Calculated properties

Q: What does r²SCAN with HSE06 band edges give for La on Sr's site in Ruddlesden-Popper Sr2HfO4 in I4/mmm (in the growth that favours it most) (remark: further charges may be stable; The perfect crystal gains by a distortion that a defect or a carrier set off in another calculation, so it is probably unstable at 0 K, and these numbers are for the undistorted form)?
A: The formation energy with the Fermi level at midgap is -1.46 eV.